Computed values

Compound & Space group & Method & Remark & Highest phonon wavenumber at q = 0 (without LO–TO splitting) [1/cm] \\
\hline
YGaN2 & P3m1 & MACE-MPA-0 (machine-learned potential) & without LO-TO splitting & 556 \\